First-principles data

[r2SCAN] TaNbCo3Cu in R3m, W substituting for Ta, 1 in 4: ΔE_sub = 0.8 eV
[r2SCAN] KRuPb2O6 in P21/c, no. 14, (010) slab, 6.3 Å film (remark: doubtful): E_surf = 0.4 J/m²
[HSE06+D3] ZrTeS4 in P2/m, sheet, 4 layers: theoretical direct band gap = 1.681 eV
[PET-OMat-S (machine-learned potential)] Sc3PtAu2In3 in P31m, no. 157, In-site Mg (MgIn), 1 in 9: ΔE_sub = 0.1 eV
[PET-OMat-S (machine-learned potential)] Sr2Cu4GeAs3 in P-4m2, no. 115, neutral interstitial N atom (N_i), 30-atom cell, from the pure elements: formation enthalpy = 1.0 eV
[optB88-vdW] L12 TaCo3 in Pm-3m, Bi substituting for Ta, 1 in 8: density of states within about 0.4 eV of the Fermi energy = 1.035 states/eV per atom
[revPBE0] Hg2Zn3S4Te in Cm, no. 8: theoretical band gap = 1.1 eV
[r2SCAN] TiNbWRu in Pmmm, no. 47, neutral W vacancy (VW), 32-atom cell: avg. 1NN radial relaxation around the defect (+ outward, − inward) = -0.064 Å, greatest distance moved by any host atom = 0.067 Å
[PBEsol] Sr2CuOsO6 in I4/m, no. 87, (100) slab, 8.0 Å film (remark: doubtful: the cell isn't fully relaxed): E_surf = 0.9 J/m²
[MEAM (force field)] Fe3Co2Ni in P3m1, no. 156, (11-20) slab, 3.7 Å film (remark: not the ground state): E_surf = 2.2 J/m²
[PBEsol] WMo2Cr in P4/mmm, no. 123, Mo-site Fe (FeMo), 1 in 16: ΔE_sub = 0.6 eV
[AM05] ScNi2Al3 in P63/mmc, neutral Al vacancy (4-fold site), 48-atom cell, from the pure elements (remark: doubtful: it includes the strain energy of another functional's geometry): formation enthalpy = 1.9 eV
[HSE06] BiTaO4 in P-1, Zr substituting for Ta (site 2 of 2), 1 in 4: lattice parameter a = 5.519 Å, unit cell dimension b = 7.735 Å, lattice parameter c = 7.768 Å, average nearest-neighbor distance at the 6-coordinate dopant site = 2.101 Å, relative variation of the volume per atom = -0.815 %
[BEEF-vdW] Ti5Se4 in I4/m: density of states within about 0.2 eV of the Fermi energy = 0.775 states/eV per atom
[r2SCAN] CoPd2GeSb7 in P1, no. 1 (remark: doubtful: the cell and its end members may not have kept one structure): energy of mixing ΔE_mix (reference states: CoPd2Sb8 and CoPd2Ge8, both in space group P-1) = -0.594 meV atom⁻¹
[SCAN] gallium tantalate in C2/m, no. 12, (110) slab, 10.8 Å film: CBM depth below vacuum = 3.1 eV